Ti-W-In compound Ti2WIn (P4/mmm, tetragonal), uniaxial strain ε = +3% along [110] / HSE / lowest zone-centre optic mode frequency (negative when imaginary): 111.2 cm⁻¹
ordered Mg0.4Zn0.6S0.2Se0.8 (R3m, rhombohedral), -0.8% equibiaxial strain in (10-10) / PET-OMat-S (machine-learned potential) / mean atomic volume: 24.0 Å³ per atom